{"compound": "(10-1) CNSOF5 surface", "space_group": "#2", "method": "r2SCAN+rVV10", "surface energy [J/m²]": 0.1}
{"compound": "AlF3", "space_group": "Cmcm", "system": "ion: Cl, by: interstitial, charge: 0, directions: 1", "method": "a learned potential (on structures that it relaxed and DFT didn't)", "migration barrier for interstitial Cl in a neutral cell along the easiest path, by a learned potential [eV]": 0.68}
{"compound": "HfTaAs", "space_group": "#62", "system": "compare: mixture", "method": "RPBE against the same mixture relaxed again", "energy in RPBE above the mixture of its competing phases [meV per atom]": -21}
{"compound": "SrZnSnSe4", "space_group": "#40", "method": "QSGW with the vertex", "band gap by QSGW with the vertex [eV]": 3.29, "least direct gap by QSGW with the vertex [eV]": 3.30, "measured": "SrZnSnSe4 (orthorhombic): band gap = 2.14 eV"}